{"compound": "In5C3", "space_group": "P-3, no. 147", "method": "r2SCAN", "net magnetization [μB per atom]": 0.00}